First-principles data

formula, symmetry, system, functional, calculated band gap [eV]
orthorhombic B2FeNi3, "Fmm2, #42", "+1.5% (100) biaxial strain, out-of-plane dimension fixed", PBEsol, 0.0